cubic BaFeO3 [No. 221], +0.5% equibiaxial strain in (001) / GGA-PBEsol / density of states within about 0.2 eV of the Fermi energy: 0.216 states/eV per atom / DOS spin polarization near E_F: -14.99 % / largest single-site spin moment (m_max): 2.735 μB / ΔE vs. the undeformed cell: 0.542 meV/atom / average in-plane stress (σ_xx + σ_yy)/2 (tensile > 0): 1.372 GPa
tetragonal GdRu2Ge2 [No. 139], at the lattice parameters of GdFe2Ge2 / r²SCAN / density of states within about 0.2 eV of the Fermi energy: 0.550 states/eV per atom / largest single-site spin moment (m_max): 6.836 μB
VMoS4, two-dimensional crystal, at the lattice parameters of NbMoS4 / optB86b-vdW / density of states within about 0.2 eV of the Fermi energy: 0.492 states/eV per atom
rocksalt zirconium nitride [No. 225] / WC / density of states within about 0.2 eV of the Fermi energy: 0.324 states/eV per atom
tetragonal barium iron niobate (Ba2FeNbO6) [No. 123] / GGA-PBE (remark: not the ground state) / density of states within about 0.2 eV of the Fermi energy: 0.227 states/eV per atom / DOS spin polarization near E_F: -50.98 % / largest single-site spin moment (m_max): 3.601 μB
tetragonal indium (In) [No. 141] / GGA-PBEsol / density of states within about 0.2 eV of the Fermi energy: 0.532 states/eV per atom / Fermi-surface average of v_F: 13.12 10⁵ m/s
tetragonal ZnCu [No. 99], at the lattice parameters of MgCu / r²SCAN (remark: doubtful) / density of states within about 0.2 eV of the Fermi energy: 0.283 states/eV per atom
trigonal IrCuAl [No. 156], at the lattice parameters of CoCuAl / GGA-PBEsol / density of states within about 0.2 eV of the Fermi energy: 0.446 states/eV per atom / Fermi-surface average of v_F: 5.640 10⁵ m/s
gold (Au) / GGA-PBE / density of states within about 0.2 eV of the Fermi energy: 0.291 states/eV per atom / Fermi-surface average of v_F: 13.31 10⁵ m/s
W2Mo [P-3m1], +0.75% biaxial strain in the (0001) plane / GGA-PBEsol / density of states within about 0.2 eV of the Fermi energy: 0.502 states/eV per atom / Fermi-surface average of v_F: 7.789 10⁵ m/s / ΔE vs. the undeformed cell: 2.942 meV/atom / average in-plane stress (σ_xx + σ_yy)/2 (tensile > 0): 3.989 GPa
ZrSiCSn [P3m1], on the lattice of GeSiCSn / GGA-PBEsol / density of states within about 0.2 eV of the Fermi energy: 0.179 states/eV per atom
Hf2ZrS5Te [P3m1], +2.4% biaxial strain in the (0001) plane / vdW-DF (remark: doubtful) / density of states within about 0.2 eV of the Fermi energy: 0.126 states/eV per atom
CuCdSn2O6 [R3], at 10 GPa / GGA-PBEsol / density of states within about 0.2 eV of the Fermi energy: 0.320 states/eV per atom / DOS spin polarization near E_F: -99.79 % / largest single-site spin moment (m_max): 0.630 μB
rocksalt vanadium nitride [No. 225] / LDA / density of states within about 0.2 eV of the Fermi energy: 0.802 states/eV per atom / Fermi-surface average of v_F: 4.523 10⁵ m/s
monoclinic Ag2NiSn [No. 6] / GGA-PBE / density of states within about 0.2 eV of the Fermi energy: 0.400 states/eV per atom
gamma-titanium aluminide / r²SCAN / density of states within about 0.2 eV of the Fermi energy: 0.781 states/eV per atom / Fermi-surface average of v_F: 4.153 10⁵ m/s / energy per atom referenced to the P3m1 structure: -345.3 meV/atom